An Ag atom occupying a Cu lattice site in Cu2Al2Se3Te in C2 (25% Ag substitution) was studied in M08-SO, where its theoretical largest eigenvalue gap in the neighborhood of the Fermi level equals 4.212 eV and its theoretical HOMO-LUMO gap equals 4.212 eV. A 2D sheet of In2Ga2S3Se in Cm (1L) was studied in HSE06+D3, where its ⟨dNN⟩ equals 2.388 Å, its z_max − z_min of the atomic positions equals 5.005 Å, its a-axis length equals 3.762 Å and its b equals 6.533 Å. Within r2SCAN meta-GGA, a (100)-oriented surface of KSnH in Ama2 (9.3 Å slab) is found to have a theoretical direct gap Eg,dir of 0.384 eV. Within r2SCAN meta-GGA, Ta4Ir in I4/m is found to have a formation energy per atom of -0.34 eV per atom.